DFT results

crystal	space group	case	experimental value	theory	result
MoNiP	Pnma	-	MoNiP (ordered Fe2P (C22) type, P-62m): density = 8.26 g/cm³ (measured density)	r2SCAN meta-GGA	theoretical density 8.46 g cm⁻³; energy relative to competing phases 33 meV per atom; cohesive energy 5.10 eV atom⁻¹; DOS at the Fermi level 0.71 per eV per atom
Pb7Ti9O32	Fmm2	no spin	-	HSE06 hybrid DFT	theoretical density 6.99 g cm⁻³